Computed values

HSE06-D3(BJ)//r²SCAN+rVV10 run on amorphous HfO2 with 6.7 OH per nm², reaction [I]* + Hf(NMe2)4 → NMe2* + [I]Hf(NMe2)3 (Hf(NMe2)4 = tetrakis(dimethylamido)hafnium) at a full inhibitor layer of iodoethane (bound by EtI → C2H5* + I*; 1.7 per nm²), less one molecule per cell,, 1.19 nm² cell (remark: not checked against measurements; in the adsorbed product the ligand only bridges to the surface; one patch of a glass that a learned potential made; other bonds change too) finished: reaction energy from the separated reactants to the adsorbed products = -1.97 eV
r²SCAN on r²SCAN+rVV10 geometries run on a-SiO2 after densification, one H2 molecule (remark: not checked against measurements; the glass is a bond-switching model) finished: 5-cell median of the bottleneck energy on the easiest permeation path through the glass, relative to the permeant in vacuum = 0.80 eV, median E_a for diffusion (highest transition state on the easiest route through the glass vs. the most stable site, n = 5 cells) = 0.79 eV